r²SCAN gives the (100) surface plane of tetragonal Ir8Co (I4/mmm) (12.1 Å thick film) (remark: doubtful) a work function of 4.9 eV.
GGA-PBEsol predicts that Sn_{Sb} (site 3 of 3) in orthorhombic Ga7AsSb6 (Imm2) (1 in every 12 substituted) has an energy of substitution of 0.6 eV.
DFT-LDA predicts that rhombohedral Zr4S3OH4Br4 (R3m) (remark: doubtful: it includes the strain energy of another functional's geometry) has an E_form of -1.7 eV per atom.
r²SCAN predicts that the (001) surface plane of pyrite-type SnN2 (10.2 Å thick film) has a theoretical bandgap energy of 0.5 eV.
HSE predicts that B substituting for Ga in GaAl3N2P2 (P3m1) (1 in 4) has a theoretical widest gap in the density of states around EF of 0.808 eV and a theoretical energy gap between occupied and unoccupied states of 0.808 eV.
vdW-DF2 predicts that the (110) surface of LaBrI2 (P21/m) (11.6 Å film) has an ionization potential (IP) of 6.7 eV.
PET-OMat-S (machine-learned potential) gives S_{V}⁰ in hexagonal TaWV2S8 (P-6m2) (36-atom simulation cell, with respect to the elemental phases) (remark: doubtful: it includes the strain energy of another functional's geometry) an energy of formation of 5.0 eV.
MACE-MPA-0 (machine-learned potential) predicts that orthorhombic Pt5Ag3 (Cmmm) has a modulus of rigidity (Hill average) of 50.82 GPa, an isotropic Young's modulus in the Voigt–Reuss–Hill (VRH) scheme of 137.8 GPa and a VRH Poisson's ratio of 0.356.